DFT results

crystal; symmetry; case; theory; remark; result
ordered Hf0.5Zr0.5O2; No. 7; La_Zr–Sc_Hf complex, polar orthorhombic phase, Hf and Zr in alternate (001) planes, charge -1, spin 1/2, about C1 symmetry, nucleus: Sc with 7 O at 2.03 to 2.40 Å, part of the defect, 2.09 Å from the atom with the most spin; HSE; "not checked against measurements; this charge is never the stable one; the sign means little, as η is near 1"; "quadrupole coupling eQVzz/h of ⁴⁵Sc -6.47 MHz; field-gradient asymmetry η 0.93"
wurtzite AlN; P63mc; Li on Al's site next to Sc on Al's site, charge -1, spin 1/2, about Cs symmetry, nucleus: Sc with 5 N at 2.03 to 2.78 Å, part of the defect, 2.05 Å from the atom with the most spin; HSE; not checked against measurements; "quadrupole coupling eQVzz/h of ⁴⁵Sc -20.4 MHz; field-gradient asymmetry η 0.27"
4H-SiC; -; As_Si–Sc_Si complex, 4H polytype, charge +1, spin 1/2, on the hexagonal site of Si and the quasi-cubic site of Si, about Cs symmetry, nucleus: Sc with 5 C at 2.09 to 2.89 Å, part of the defect, 2.16 Å from the atom with the most spin; DD-PBE0 on HSE06 geometries; not checked against measurements; quadrupole coupling eQVzz/h of ⁴⁵Sc 16.1 MHz
rock-salt MgO; -; Sc_Mg–V_Mg complex, charge +1, spin 1, about C2v symmetry, nucleus: Sc with 6 O at 2.04 to 2.18 Å, part of the defect, 4.6 Å from the atom with the most spin; DD-PBE0 on HSE06 geometries; "not checked against measurements; HSE06, which gave the structure, may spread the hole too far"; quadrupole coupling eQVzz/h of ⁴⁵Sc 7.51 MHz
m-HfO2; -; Sc_Hf–W_Hf complex, charge +2, spin 1/2, about C1 symmetry, nucleus: Sc with 7 O at 2.09 to 2.30 Å, part of the defect, 2.18 Å from the atom with the most spin; DD-PBE0 on HSE06 geometries; "not checked against measurements; the sign means little, as η is near 1"; quadrupole coupling eQVzz/h of ⁴⁵Sc 9.59 MHz